{"formula": "Mg8PtIn2", "sg": "Immm", "xc": "DFT-r2SCAN", "C11 [GPa]": 95.7, "C12 [GPa]": 39.2, "C13 [GPa]": 15.4, "C22 [GPa]": 72.0, "C23 [GPa]": 41.3, "C33 [GPa]": 79.3}